Calculated properties

SG4 predicts that tetragonal Zr₄NbGa₃ intermetallic [I4/mmm] has a density of states within about 0.2 eV of the Fermi energy of 0.379 states/eV per atom. RPA@PBEsol gives tetragonal FeRhNi₂ intermetallic [P4/mmm] (remark: doubtful: it includes the strain energy of another functional's geometry) a ΔHf of -0.1 eV atom⁻¹. rSCAN predicts that tetragonal V₂CrMo intermetallic [P4/mmm] has a calculated electronic band gap of 0.0 eV. PET-MAD-S 1.6 (machine-learned potential) predicts that tetragonal ordered CdS₀.₄Se₀.₂Te₀.₄ [I4mm] has a softest optical mode frequency at q = 0 (negative if unstable) of 19.25 cm⁻¹. SCAN0 gives Ca2ZnNSb [P21/m] (+1% biaxial strain in the (100) plane, other dimensions held) a calculated direct band gap of 2.261 eV. HLE17 predicts that trigonal hafnium zirconium selenide HfZr₂Se₆ [P3̄1c] ((0001) plane strained biaxially by +1%) has an orientationally averaged effective hole mass (harmonic average) of 0.652 mₑ. GGA-PBEsol gives rhombohedral cadmium osmium bromide CdOsBr₆ [R3̄] an optical reflectance for 589 nm light of 22.45 %, a RI at 589 nm of 2.591, an optical extinction coefficient at a wavelength of 589 nm of 0.686, a RI at 193 nm of 1.907 and an optical extinction coefficient at a wavelength of 193 nm of 1.159. r²SCAN+rVV10 gives tetragonal elemental bromine (Br) [I4/mmm] a density of states within about 0.2 eV of the Fermi energy of 0.407 states/eV per atom and a mean magnitude of the group velocity on the Fermi surface of 13.37 10⁵ m/s. r²SCAN+D3(BJ) gives orthorhombic indium oxide bromide (InOBr) [Pmmn] a calculated direct band gap of 2.888 eV. HSE06 predicts that hexagonal AlGa₂N₂P [P6₃mc] (-4.5% axial strain along [11̄00] at fixed cross-section) has a density of states within about 0.4 eV of the Fermi energy of 0.034 states/eV per atom. GLLB-SC predicts that CdSiP2 [I-42d] (-1.6% uniaxial strain along [110]) has a CBM effective mass of 0.35 mₑ. PET-OMat-S+D3(BJ) (machine-learned potential) predicts that rhombohedral ordered Mg₀.₂Zn₀.₈Se₀.₂Te₀.₈ [R3m] has a compression modulus of 47 GPa.